First-principles data

Formula	Space group	System	Functional	Result
ScNbTcIn	F-43m	-	r²SCAN	magnetization M 0.0 μB per atom
Sr3NiO5	C2/m	-	r²SCAN+U	density ρ 5.22 g/cm³; energy above the convex hull of competing phases 18 meV/atom; density of states at the Fermi level 0.18 per eV per atom
orthorhombic Cl2O5F2	P2_12_12_1	-	r²SCAN+rVV10	mean atomic volume 15 Å³/atom
orthorhombic Sn4Ta3Hf2	Fmmm	spin-restricted	r²SCAN	density ρ 11.93 g/cm³; E_coh 5.64 eV atom⁻¹; density of states at the Fermi level 0.268 per eV per atom
YRuO4	P21/c	-	r²SCAN	ΔHf -2.3 eV atom⁻¹
tetragonal Fe2ZnGeN4	I-42m	-	r²SCAN	magnetization M 0.0 μB per atom
orthorhombic FeLaGeSi	Cmcm	-	r²SCAN	density ρ 6.30 g/cm³; energy above the convex hull of competing phases 81 meV/atom; E_coh 4.83 eV atom⁻¹; density of states at the Fermi level 0.32 per eV per atom
monoclinic Ag5H2F12	C2/m	-	r²SCAN	mean atomic volume 13 Å³/atom